{"formula": "tetragonal Mo2Si", "sg": "I4/mcm, tetragonal", "case": "(2 1 1) surface", "xc": "r2SCAN meta-GGA", "surface energy γ [J/m²]": 2.45}
{"formula": "orthorhombic Y3BiTe2", "sg": "Immm, orthorhombic", "xc": "the bands' velocities (r²SCAN, with PBEsol's spin-orbit correction)", "ħω_p (r2SCAN, incl. any SOC correction) [eV]": 4.59}
{"formula": "hexagonal PaB12", "sg": "P63/mmc, hexagonal", "xc": "r²SCAN, with independent particles", "film k at 365 nm": 1.89, "film RI at 365 nm": 2.58}
{"formula": "tetragonal ThRuAsO", "sg": "P4/nmm, tetragonal", "case": "(1 1 4) surface", "xc": "r2SCAN meta-GGA", "WF [eV]": 3.13}
{"formula": "CsLiYTe3", "sg": "Cmcm", "xc": "r²SCAN, for the best-conducting or the mean polarisation", "lowest plasmon energy for the most conductive or the average polarisation [eV]": 1.62}
{"formula": "BeB2O4", "sg": "Pc", "case": "temperature: 300", "xc": "Boltzmann equation in the hybrid HSE06", "HSE06 lattice thermal conductivity κ_lat at 300 K, averaged over x, y and z [W m⁻¹ K⁻¹]": 133.4, "κ_L along the lowest-κ direction at 300 K (HSE06, BTE) [W m⁻¹ K⁻¹]": 115.99, "κ_L anisotropy (max/min) at 300 K from the HSE06 phonon BTE": 1.34, "mean ratio of phonon linewidth to phonon frequency at 300 K from the Boltzmann equation with HSE06 force constants [%]": 0.21, "ratio of coherences' conductivity κ_C to total lattice thermal conductivity at 300 K (Boltzmann equation, HSE06) [%]": 0.15}
{"formula": "rhombohedral K5Au(CN)4", "sg": "R3m, rhombohedral", "xc": "r²SCAN+rVV10", "calculated band gap [eV]": 2.79}
{"formula": "tetragonal ordered Cd0.5Zn0.5P2", "sg": "P41, tetragonal", "case": "(1 1 0) surface", "xc": "r2SCAN meta-GGA", "surface energy γ [J/m²]": 0.75}